Simulation summary

(111)-oriented NaBa$_{2}$BrO$_{6}$ surface in Fm$\bar{3}$m
functional: r2SCAN
E$_{surf}$: 0.79 J m-2

SnSr$_2$I$_3$ in No. 164
functional: r²SCAN+rVV10
computed bandgap energy: 0.43 eV